Relaxed structures from a DFT study of the gas-phase ligand exchange Cu(iPr-amd) + SiH2I2 → CuI + SiH2IN(C(CH3)(NCH(CH3)2))(CH(CH3)2); iPr-amd: N,N'-diisopropylacetamidinate

They can include metastable forms and fragments. Learned potentials proposed many of the starting structures.

A free molecule (8 C, 19 H, 1 I, 2 N and 1 Si atoms, singlet), relaxed in ωB97X-D3(BJ):
31
pbc="F F F"
C -0.888 -1.668 -0.037
H -0.956 -1.973 -1.092
H -0.333 -2.444 0.504
H -1.905 -1.599 0.37
C -0.195 -0.344 0.054
N -0.757 0.815 0.238
C -2.174 1.126 0.293
H -2.697 0.328 0.852
C -2.764 1.203 -1.118
H -2.648 0.246 -1.65
H -3.838 1.447 -1.081
H -2.249 1.983 -1.701
C -2.351 2.438 1.054
H -1.931 2.364 2.068
H -3.416 2.703 1.132
H -1.831 3.256 0.529
N 1.137 -0.124 -0.075
Si 1.049 1.67 0.135
H 0.925 2.242 1.491
H 0.665 2.514 -1.016
I 3.556 2.18 -0.063
C 2.222 -1.101 -0.156
H 3.107 -0.491 -0.381
C 2.058 -2.09 -1.312
H 1.282 -2.847 -1.122
H 3.005 -2.63 -1.469
H 1.812 -1.56 -2.245
C 2.475 -1.782 1.19
H 3.357 -2.438 1.128
H 1.62 -2.4 1.51
H 2.664 -1.027 1.968

The products' complex (8 C, 1 Cu, 19 H, 2 I, 2 N and 1 Si atoms, singlet), relaxed in ωB97X-D3(BJ):
33
pbc="F F F"
Cu 2.094 1.401 -2.106
C -1.094 -1.633 -0.277
H -0.659 -2.557 0.124
H -2.14 -1.549 0.042
H -1.054 -1.678 -1.377
C -0.311 -0.439 0.149
N 1.03 -0.288 0.087
C 2.063 -1.324 -0.003
H 2.998 -0.756 -0.089
C 1.947 -2.192 -1.257
H 1.783 -1.571 -2.149
H 1.129 -2.926 -1.19
H 2.881 -2.758 -1.391
C 2.133 -2.139 1.29
H 2.972 -2.85 1.247
H 2.285 -1.48 2.158
H 1.211 -2.72 1.456
N -0.793 0.704 0.581
C -2.178 1.162 0.58
H -2.812 0.328 0.928
C -2.297 2.308 1.582
H -1.666 3.156 1.271
H -3.336 2.665 1.638
H -1.981 1.991 2.587
C -2.62 1.574 -0.825
H -2.531 0.74 -1.536
H -3.667 1.915 -0.812
H -1.987 2.391 -1.205
I 3.557 1.939 -0.186
Si 0.929 1.45 0.56
H 0.616 2.617 -0.282
H 1.221 1.739 1.976
I 0.276 0.78 -3.573

The reactants' complex (8 C, 1 Cu, 19 H, 2 I, 2 N and 1 Si atoms, singlet), relaxed in ωB97X-D3(BJ):
33
pbc="F F F"
Cu 1.519 0.175 -0.183
C -2.265 -0.573 0.516
H -2.431 -1.59 0.891
H -2.652 0.14 1.258
H -2.85 -0.442 -0.406
C -0.804 -0.307 0.241
N 0.161 -1.209 0.356
C -0.035 -2.621 0.619
H -0.822 -2.763 1.385
C -0.455 -3.372 -0.649
H -1.403 -2.976 -1.048
H -0.586 -4.45 -0.456
H 0.314 -3.248 -1.429
C 1.264 -3.188 1.189
H 1.55 -2.651 2.107
H 1.165 -4.26 1.424
H 2.079 -3.067 0.457
N -0.347 0.878 -0.155
C -1.16 2.08 -0.194
H -2.215 1.808 -0.38
C -1.089 2.832 1.141
H -1.703 3.748 1.121
H -0.047 3.116 1.355
H -1.441 2.198 1.97
C -0.706 2.967 -1.352
H -1.317 3.882 -1.413
H 0.345 3.265 -1.216
H -0.782 2.427 -2.308
I 2.461 1.443 -3.146
Si 3.331 1.345 -0.898
H 4.782 1.112 -1.021
H 3.04 -0.082 -0.148
I 3.1 3.381 0.371
